* extra C atom at an interstitial site near the amorphous SiO2/amorphous InGaZnO4 interface, d = 1.4 Å into a-InGaZnO4 (interface 2), coordination 1 Ga + 2 O for charge +2 and 2 O + 1 Zn for charge 0: HSE (remark: one site in one model) net spin moment (charge state +1) 1 μB, length of the C atom's shortest bond, to O (charge state +1) 1.251 Å, intrinsic atomic orbital (IAO) charge of the C atom (charge state +1) 0.31 e, largest Hirshfeld spin of one atom, on In (charge state +1) 0.28 μB
* O vacancy with added H and F near the interface of orthorhombic Hf0.5Zr0.5O2(100) on amorphous SiO2, at a depth of 0.7 Å in orthorhombic Hf0.5Zr0.5O2, measured from interface 1: HSE (remark: one site in one model) net spin moment (charge state -2) 0.00 μB
* V_Si near the interface of Hf0.5Zr0.5O2-capped SiO2 on Si(001), Si side of interface 1 (upper Si(001) face adjoining SiO2), depth 1.7 Å, site with 4 Si neighbors: HSE (remark: one site in one model) net spin moment (charge state 0) 0.00 μB, shortest distance across the vacancy, Si-Si (charge state 0) 2.70 Å
* a Si dangling bond (backed by three O) with Al in place of the Si near the interface of SiO2 on Si0.75Ge0.25(110) strained to Si, 4.3 Å into the amorphous SiO2 from interface 2: HSE (remark: one site in one model) net spin moment (charge state 0) 0.00 μB, length of the Al atom's shortest bond, to O (charge state 0) 1.655 Å, intrinsic atomic orbital (IAO) charge of the Al atom (charge state 0) 1.51 e
* a Ge vacancy with added 3 H near the interface of pseudomorphic Si0.5Ge0.5 on Si(001), 3.5 Å into the Si0.5Ge0.5 from interface 1: HSE (remark: one site in one model) net spin moment (charge state +1) 0.00 μB
* V_O near the SiO2/relaxed Si0.25Ge0.75(001) interface, layer: amorphous SiO2, distance from interface 1: 0.0 Å, bonded atoms: 2 Si: HSE (remark: one site in one model) net spin moment (charge state 0) 0.00 μB, shortest distance across the vacancy, Si-Si (charge state 0) 2.43 Å
* Mo vacancy near the interface of amorphous HfO2 on monolayer MoS2, interface 2, 3.1 Å into the single-layer MoS2, bonded to 6 S: HSE06+D3(BJ) (remark: one site in one model; the carrier is trapped on other atoms nearby) net spin moment (charge state -3) 1 μB, shortest distance across the vacancy, S-S (charge state -3) 2.02 Å, largest Hirshfeld spin of one atom, on Mo (charge state -3) 0.37 μB
* Sn replacing Ga, plus added H, near the interface of an amorphous HfO2 layer on amorphous InGa3Zn2O8, a-InGa3Zn2O8 side of interface 1, d = 1.2 Å: HSE (remark: one site in one model; its depth differs with its charge) net spin moment (charge state 0) 0.00 μB
* V_N defect in the interface region of Al2SiO5 on GaN(0001), 6.2 Å into the GaN from interface 2 (N-face (000-1) GaN against Al2SiO5), site bonded to 4 Ga: HSE (remark: one site in one model) net spin moment (charge state +2) 1 μB, shortest distance across the vacancy, Ga-Ga (charge state +2) 3.49 Å, largest Hirshfeld spin of one atom, on Ga (charge state +2) 0.16 μB
* V_Si near the interface of SiO2 on the polar faces of 4H-SiC, model 4, in 4H-SiC at a depth of 1.3 Å from its C-face (000-1) interface with SiO2 (no. 2), 4 C in the site's first shell: HSE (remark: one site in one model; the defect moves or rebonds away from this site) net spin moment (charge state -2) 0.00 μB, shortest distance across the vacancy, C-C (charge state -2) 1.60 Å
* silicon on the gallium site near the interface of Si3N4 on polar-face Al0.25Ga0.75N, 3.9 Å deep in Al0.25Ga0.75N from interface 2, the N-polar (000-1) face of Al0.25Ga0.75N in contact with Si3N4, 4-fold N coordinated: HSE (remark: one site in one model) net spin moment (charge state +1) 0.00 μB, length of the Si atom's shortest bond, to N (charge state +1) 1.783 Å, intrinsic atomic orbital (IAO) charge of the Si atom (charge state +1) 1.44 e
* Se on Si's site near the interface of pseudomorphic Si0.75Ge0.25 on Si(001), 2.0 Å into Si from interface 1, 4-fold Si-coordinated site: HSE (remark: one site in one model) net spin moment (charge state 0) 0.00 μB, length of the Se atom's shortest bond, to Si (charge state 0) 2.519 Å, intrinsic atomic orbital (IAO) charge of the Se atom (charge state 0) -0.04 e
* a Ge vacancy near the interface of HfO2/SiO2 on Si0.75Ge0.25(001) strained to Si, 7.3 Å into the Si0.75Ge0.25 from interface 4, the lower (001) face of Si0.75Ge0.25 against SiO2, at a site bonded to 1 Ge + 3 Si: HSE (remark: one site in one model; the defect moves or rebonds away from this site) net spin moment (charge state -1) 1 μB, shortest distance across the vacancy, Si-Si (charge state -1) 2.41 Å, largest Hirshfeld spin of one atom, on Ge (charge state -1) 0.36 μB
* V_O + H near the interface of m-HfO2(001) on amorphous SiO2, m-HfO2 side of interface 1, defect-interface separation 2.5 Å: HSE (remark: one site in one model) net spin moment (charge state +1) 0.00 μB, length of the H atom's shortest bond, to Hf (charge state +1) 2.029 Å, intrinsic atomic orbital (IAO) charge of the H atom (charge state +1) -0.31 e
* V_O + 2H defect close to the a-Al2O3/1L-MoS2 interface, a-Al2O3 side of interface 1, d = 1.5 Å: HSE06+D3(BJ) (remark: one site in one model; the passivant doesn't stay bonded at the defect) net spin moment (charge state +4) 0.00 μB
* nitrogen vacancy near the a-Al2O3/a-Si3N4 interface, layer: amorphous Si3N4, distance from interface 2: 3.1 Å, bonded atoms: 3 Si: HSE (remark: one site in one model) net spin moment (charge state 0) 1 μB, shortest distance across the vacancy, Si-Si (charge state 0) 2.53 Å, largest Hirshfeld spin of one atom, on Si (charge state 0) 0.29 μB
* an O vacancy with added F near the interface of amorphous Al2O3 on amorphous SiO2, 0.5 Å into the amorphous SiO2 from interface 1: HSE (remark: one site in one model) net spin moment (charge state +1) 0.00 μB, length of the F atom's shortest bond, to Si (charge state +1) 1.566 Å, intrinsic atomic orbital (IAO) charge of the F atom (charge state +1) -0.49 e
* H_i at the SiO2/Al0.25Ga0.75N interface for both polarities of Al0.25Ga0.75N, N-face (000-1) Al0.25Ga0.75N against a-SiO2, interface 2, 3.6 Å into the amorphous side, neighbours 1 O (charge +1) or 1 Ga (charge -1): HSE (remark: one site in one model) net spin moment (charge state +1) 0.00 μB, length of the H atom's shortest bond, to O (charge state +1) 0.976 Å, intrinsic atomic orbital (IAO) charge of the H atom (charge state +1) 0.43 e
* interstitial O near the interface of HfO2/SiO2 on Si(110), 0.0 Å into the amorphous SiO2 from interface 1, the upper (110) face of Si against SiO2, bonded to 2 Si at charge +2, bonded to 2 Si at charge 0: HSE (remark: one site in one model) net spin moment (charge state 0) 0.00 μB, length of the O atom's shortest bond, to Si (charge state 0) 1.615 Å, intrinsic atomic orbital (IAO) charge of the O atom (charge state 0) -0.90 e
* an O vacancy near the interface of amorphous ZrO2 on amorphous SiO2, 4.0 Å into the amorphous ZrO2 from interface 2, at a site bonded to 3 Zr: HSE (remark: one site in one model) net spin moment (charge state +1) 1 μB, shortest distance across the vacancy, Zr-Zr (charge state +1) 3.22 Å, largest Hirshfeld spin of one atom, on Zr (charge state +1) 0.35 μB
* (V_N + 2H) defect near the interface of SiO2 on the polar surfaces of GaN, 1.3 Å deep in GaN, interface 1, Ga-face (0001) GaN/SiO2: HSE (remark: one site in one model) net spin moment (charge state 0) 1 μB, largest Hirshfeld spin of one atom, on Ga (charge state 0) 0.33 μB